Simulation summary

At the HISS level, a +2 charged peroxide defect (self-trapped holes) in amorphous InGaZnO$_{4}$ with a low density of 5.53 g cm⁻³ (on atoms within a few Å of an O site at the top of the valence band, originally bonded to Ga at 2.00 Å, Zn at 2.06 Å, In at 2.08 Å, In at 2.16 Å) (remark: a learned potential made the glass; not checked against measurements, and a related check on crystals missed; one site in one model; includes a lasting rearrangement of the glass) shows an E$_{CBM}$ - E(2+/0) of 2.43 eV and an E(2+/0) - E$_{VBM}$ of 1.02 eV.
At the LDA level, Hf$_{0.5}$Zr$_{0.5}$O$_{2}$ (polar orthorhombic Pca2₁) doped with La on 6.25% of the cation sublattice and charge-balanced by vacancies on 1.56% of O sites ((001) film, +2% biaxial strain, Hf$_{15}$Zr$_{15}$La$_{2}$O$_{63}$ SQS cell, single domain, axis 1 = long axis, axis 3 ∥ P (fluorite reference)) (remark: not checked against measurements) shows a 33 component of the piezoelectric stress tensor e of -2.13 C m⁻², a 31 component of the piezoelectric stress tensor e of -2.19 C m⁻², a 32 component of the piezoelectric stress tensor e of -1.80 C m⁻², a 15 component of the piezoelectric stress tensor e of -0.47 C m⁻² and a 24 component of the piezoelectric stress tensor e of 0.52 C m⁻².
According to LAK ΔSCF on r2SCAN geometries, a Hf atom (bonded to 7 O at 2.16 to 2.30 Å and 1 C at 2.25 Å; bonded to the added C; 3.1 Å into the monoclinic HfO2(010) from the electrode's outer plane) at C on O's site (2.2 Å into the monoclinic HfO2(010) from the electrode's outer plane) in a stack of (010)-oriented monoclinic HfO$_{2}$ between two (001)-oriented TiN electrodes with O added at an areal density of 3.7 nm⁻² (remark: atoms' shifts narrowly missed their lab check; one small model of the interface; the shift's zero is unsure by a few tenths of an eV; the frozen core made Hf's shifts 21% too large in test molecules) has a BE(Hf 4f) − mean BE(Hf 4f in defect-free monoclinic HfO$_{2}$(010), 3–5.5 Å from the metal) of -0.26 eV.
At the ωB97M-V//r2SCAN+rVV10 level, N$_{2}$ adsorbate on dimerized Si$_{0.5}$Ge$_{0.5}$(100), 2×1 reconstruction, every dimer atom carrying exactly one Cl (adsorbed as the whole molecule, 0.82 per square nanometre) (remark: not checked against measurements; one random arrangement of the alloy) shows an adsorption energy E$_{ads}$ (negative = exothermic) of -0.10 eV.
According to ωB97M-V//ωB97X-D3(BJ), the gas-phase dissociative electron attachment e⁻ + Ru(allyl)I(CO)2 → Ru(allyl)(CO)2⁻ + I (remark: not checked against measurements) has a 0 K thermochemical threshold energy of 0.51 eV.
At the HSE06 level, Zn migration by the interstitial mechanism in C (Fd-3m) (path: the lowest for long-range travel, charge +2) (remark: the same calculation in r2SCAN missed its lab check) shows a lowest eigenvalue of the saddle-point elastic dipole tensor relative to the orientation-averaged ground state (positive for lattice expansion) of -19.5 eV, a middle principal value of the elastic dipole difference between the transition state and the orientational average of the ground state, positive for expansion of 14.7 eV and a max. principal value of the migration dipole tensor, transition state minus orientational average of the ground state (> 0 for expansion) of 14.7 eV.
According to LAK ΔSCF on r2SCAN geometries, amorphous indium gallium zinc oxide with an atomic ratio of In:Ga:Zn = 5:1:6 (quenched, defect-free, sample ID 3) (remark: such values missed their lab check; a learned potential made the glass) has a Δ(ΔBE) vs. crystalline In$_{2}$O$_{3}$ (mean O 1s BE minus mean In 3d BE) of -0.05 eV, an average O 1s − Ga 2p core-level binding energy difference minus that of crystalline β-Ga$_{2}$O$_{3}$ of -0.45 eV and a Δ(ΔBE) vs. crystalline ZnO (mean O 1s BE minus mean Zn 2p BE) of -0.36 eV.
According to HSE06 (relaxed in HSE06), an O vacancy filled by one H in amorphous In-Ga-Zn oxide, In:Ga:Zn atomic ratio 2:1:1 (site mean, E$_{F}$ set to the CBM, μ values = ½E(O$_{2}$) and ½E(H$_{2}$)) (remark: a learned potential made the glass; not checked against measurements) has a defect formation energy E^f[X^q] for q = +1 of 3.11 eV.